Computed values

Ga2Al2Te5Se (#8)
functional: rVV10
E_f: -0.36 eV per atom

CdZn4S3Te2 (R3m), at 2 GPa
functional: HSE12s
remark: without LO-TO splitting
highest-frequency Γ mode without LO–TO splitting: 346 cm-1

potassium scandium zirconium oxide KScZr2O6 (#44)
functional: r²SCAN
cell volume per atom: 13.0 Å³ per atom

Zn2SnGeSb4 (I-4)
functional: r²SCAN
cell volume per atom: 30.0 Å³ per atom

chalcopyrite Ga0.5Al0.5N
functional: PET-OMat-S+D3(BJ) (machine-learned potential)
cell volume per atom: 11.0 Å³ per atom

magnesium ruthenium copper silicide MgRuCuSi (#216)
functional: HSE
electronic density of states near the Fermi level (within about 0.2 eV): 0.334 states/eV per atom
average vF: 8.181 10⁵ m/s

Sc3GeTe2 (#71)
functional: GGA-PBEsol
frequency of the lowest Γ-point optical mode (negative values denote imaginary frequencies): 66.59 cm-1

Au2Ga2Se3S (#8)
functional: r²SCAN+D3(BJ)
one-third of the trace of the high-frequency dielectric tensor: 7.048
directionally averaged long-wavelength refractive index: 2.655

chromium copper arsenide CrCu3As2 (#115)
functional: PET-OMat-S (machine-learned potential)
remark: without LO-TO splitting
highest-frequency Γ mode without LO–TO splitting: 264 cm-1

Ta-Ni compound TaNi5 (#189), uniaxial strain ε = -4.5% along [0001]
functional: optB86b-vdW
calculated bandgap energy: 0.00 eV

Ga2Sc2BN5 (Imm2)
functional: r²SCAN
frequency of the lowest Γ-point optical mode (negative values denote imaginary frequencies): -438.7 cm-1

MgSbSe2Br (#12)
functional: GGA-PBEsol
calculated direct band gap: 1.683 eV